{"formula": "amorphous SiO2 surface bearing 4.1 OH groups per nm²", "case": "reaction O-H* + Si2H6 → O-SiH2(SiH3)* + H2, 1.45 nm² surface unit cell, gas-phase pressure of 10 Pa", "xc": "transition-state theory on rev-vdW-DF2//r2SCAN+rVV10", "remark": "this method missed its lab check on sticking probabilities; one patch of a glass that a learned potential made; the slab has a lower form", "activation energy for reaction out of the adsorbed state from the Arrhenius equation at 250 °C [eV]": 1.38, "log10(k/s⁻¹) from the adsorbed state at 250 °C": -2.6, "log10 of the reverse rate constant in s⁻¹ at 250 °C": -10.5, "log10 of the reaction probability per surface collision at 250 °C": -14.1}